At the DFT (r2SCAN) level, Hg2Mo2O7 in P-1 shows a shear modulus of 27 GPa and a tensile modulus of 67 GPa.
According to DFT (r2SCAN), orthorhombic perovskite CsCaI3 has a shear modulus of 7 GPa and a tensile modulus of 17 GPa.
According to DFT (r2SCAN), PbLu2S4 in #62 has a shear modulus of 34 GPa and a tensile modulus of 86.9 GPa.
In experiments on Zr0.5Nb0.5C (alloy, Fm-3m), the Young's modulus is 451 GPa (before irradiation). According to DFT (r2SCAN), ZrNbC2 in #166 has a shear modulus of 198 GPa and a tensile modulus of 477 GPa.
According to DFT (PBEsol), half-Heusler YPtSb has a shear modulus of 53 GPa and a tensile modulus of 137 GPa.
According to r²SCAN+rVV10, Ruddlesden–Popper Sr3Ti2O7 in #139 has a shear modulus of 95 GPa and a tensile modulus of 238 GPa.
According to DFT (r2SCAN), beta-NiH has a shear modulus of 73 GPa and a tensile modulus of 197 GPa.
At the DFT (r2SCAN) level, Th6Mn23-type Hf6Co23 shows a shear modulus of 93 GPa and a tensile modulus of 238 GPa.
According to DFT (r2SCAN), Sc2S3 in #167 has a shear modulus of 39 GPa and a tensile modulus of 102 GPa.
At the DFT (r2SCAN) level, Ba2RhO4 in #139 shows a shear modulus of 50 GPa and a tensile modulus of 132 GPa.
At the r²SCAN+rVV10 level, ordered Sn0.5Ge0.5Se in #26 shows a shear modulus of 21 GPa and a tensile modulus of 50 GPa.
According to DFT (r2SCAN), Mg7Ga in #187 has a shear modulus of 20 GPa and a tensile modulus of 52 GPa.